crystal	symmetry	system	method	remark	result
GaAs	F-43m	Au on Ga's site at the As core of the 90° Shockley partial, Burgers vector 1/6⟨112⟩, line along ⟨110⟩, glide plane (111), core structure: glide set, with the double-period reconstruction, one defect per 16.0 Å of line	DFT-r2SCAN	this method missed its lab check in Si; includes the potential of a charged line, which depends on the cell	binding energy to the dislocation (positive if they attract, Fermi level 0.2 eV above the valence band) 1.13 eV; binding energy to the dislocation (positive if they attract, Fermi level 0.82 eV above the valence band) 1.28 eV
Ge	Fd-3m	Ni_i at the 30° Shockley partial, Burgers vector 1/6⟨112⟩, line along ⟨110⟩, glide plane (111), core structure: glide set, with its core atoms paired along the line, one defect per 16.1 Å of line	HSE06 on r²SCAN geometries	the same calculation in r2SCAN missed its lab check in Si; an electronic state is unsure	binding energy to the dislocation (positive if they attract, Fermi level 0.11 eV above the valence band) 0.53 eV; binding energy to the dislocation (positive if they attract, Fermi level 0.61 eV above the valence band) 0.53 eV
InP	F-43m	C on P's site at the In core of the 30° Shockley partial, Burgers vector 1/6⟨112⟩, line along ⟨110⟩, glide plane (111), core structure: glide set, with its core atoms paired along the line, one defect per 16.7 Å of line	HSE06 on r²SCAN geometries	the same calculation in r2SCAN missed its lab check in Si; includes the potential of a charged line, which depends on the cell	binding energy to the dislocation (positive if they attract, Fermi level 65% of the way up the gap, charge +1 at the core and -1 in the bulk) 0.62 eV; binding energy to the dislocation (positive if they attract, charge -1) 0.04 eV
Si	Fd-3m	cadmium replacing silicon at the Frank partial dislocation bordering an inserted extra plane, Burgers vector 1/3⟨111⟩, line along ⟨110⟩, fault plane (111), core structure: 5/7 ring, with every atom fourfold, one defect per 15.4 Å of line	dielectric-dependent r²SCAN hybrid on r²SCAN geometries	the same calculation in r2SCAN missed its lab check	binding energy to the dislocation (positive if they attract, Fermi level at mid-gap, charge 0 at the core and -1 in the bulk) 2.40 eV
SiC	P6_3mc	tantalum on the silicon sublattice at a threading edge dislocation with b = 1/3⟨11-20⟩, 4H stacking, [0001] line with b = 1/3⟨11-20⟩, glide on (1-100), lowest-energy reconstruction found for the core, single defect per 10.1 Å length of dislocation	dielectric-dependent r²SCAN hybrid on r²SCAN geometries	the same calculation in r2SCAN missed its lab check in Si; may not be converged with the cell's size; a better reconstructed core would probably bind less	binding energy to the dislocation (positive if they attract, Fermi level at mid-gap, charge 0 at the core and +1 in the bulk) 3.58 eV
Au	Fm-3m	Cu_Au at the 60° 1/2⟨110⟩ dislocation, b = 1/2⟨110⟩, line direction ⟨110⟩, slip plane (111), defect spacing of 8.7 Å along the line	DFT-PBEsol	the same calculation in r2SCAN missed its lab check in other metals	binding energy to the dislocation (positive if they attract) 0.11 eV
GaN	P63mc	O on N's site at the threading edge (a-type) dislocation, Burgers vector 1/3⟨11-20⟩, line along [0001], glide plane (1-100), core structure: 8 ring, one defect per 10.4 Å of line	HSE06 on r²SCAN geometries	the same calculation in r2SCAN missed its lab check in Si; the clean core has a lower form, which was corrected for	binding energy to the dislocation (positive if they attract, charge +1) 1.15 eV
AlN	P6_3mc	phosphorus on the nitrogen sublattice at a threading screw dislocation with b = [0001], pure screw, b = [0001] along its own line, minimum-energy core found, single defect in a cell 10.0 Å long along the line	DFT-r2SCAN	this method missed its lab check in Si; the core shifts or is rebuilt, so it depends on the defects' spacing	binding energy to the dislocation (positive if they attract, charge 0) 4.43 eV; binding energy to the dislocation (positive if they attract, charge +1) 5.29 eV
C	Fd-3m	interstitial N at the 30° Shockley partial, Burgers vector 1/6⟨112⟩, line along ⟨110⟩, glide plane (111), core structure: glide set, with its core atoms paired along the line, one defect per 10.1 Å of line	HSE06 on r²SCAN geometries	the same calculation in r2SCAN missed its lab check in Si	binding energy to the dislocation (positive if they attract, charge 0) 4.37 eV; binding energy to the dislocation (positive if they attract, charge +1) 4.88 eV; binding energy to the dislocation (positive if they attract, charge -1) 5.24 eV